Simulation summary

compound	symmetry	case	method	result
orthorhombic Co3Mo3Pt2 intermetallic	Pmm2	-	MACE-MPA-0 (machine-learned potential)	bulk modulus K 252 GPa
orthorhombic ordered CuGa0.5Al0.5Se2	Aem2	-	DFT (PBEsol)	V/N 21.7 Å^3/atom
monoclinic Y3LuC3 (yttrium lutetium carbide)	Cc	-	SevenNet-l3i5 (machine-learned potential)	G_VRH 33.52 GPa; VRH-averaged elastic modulus E 90.81 GPa; ν_VRH 0.355; longitudinal acoustic velocity (polycrystalline average) 4.705 km/s; shear sound speed (polycrystalline) 2.233 km/s; Debye temperature from elastic constants 291.7 K
K2Ag2TiS4	P2	C222 order with 50% unlike pairs	DFT (r2SCAN)	ρ 3.586 g/cc; mean nearest-neighbor separation 2.592 Å
tetragonal CoPt2 intermetallic	I4/mmm	-	DFT (LDA)	DOS within ~0.2 eV of EF 0.996 states/eV per atom; average electron speed at the Fermi level 4.200 10⁵ m/s; near-EF spin polarization -36.19 %; maximum site-projected spin moment 1.888 Bohr magnetons
tetragonal CrGa3 intermetallic	I4/mmm	constrained to the CrAl3 lattice	HISS	total magnetic moment per atom 0.91 μB per atom
rhombohedral Ru5CoNi intermetallic	R3m	-	DFT (PBEsol)	DOS within ~0.2 eV of EF 1.218 states/eV per atom; near-EF spin polarization -18.43 %; maximum site-projected spin moment 1.589 Bohr magnetons
orthorhombic WAs (tungsten arsenide)	Cmcm	-	hybrid DFT (HSE06)	DOS within ~0.4 eV of EF 0.395 states/eV per atom
tetragonal Zn4O3S	I-42m	[110] axis strained uniaxially by +1.6%	DFT (PBEsol)	hole effective mass (harmonic mean over directions) 0.343 m_0; elastic strain energy 1.041 meV/atom; uniaxial normal stress (compression negative) 1.613 GPa
orthorhombic AuAlO2 (gold aluminum oxide)	Pna21	-	MACE-MPA-0 (machine-learned potential)	bulk modulus K 103 GPa
cubic CrRh3 intermetallic	Pm-3m	ε_biax = +2% in the (001) plane	DFT (PBEsol)	V/N 13.4 Å^3/atom
trigonal Sc2AuAl3 intermetallic	P3m1	-	DFT (r2SCAN)	V/N 18.6 Å^3/atom